The (110) surface plane of WPd₅Cu₄ (No. 123) (thickness t = 7.9 Å) was studied in HISS (remark: doubtful: it includes the strain energy of another functional's geometry), where its surface energy equals 1.66 J/m². Within EAM (force field), the (010) surface plane of CoPd₃Ni₃ (No. 44) (thickness t = 8.9 Å) is found to have a surface energy of 1.73 J/m².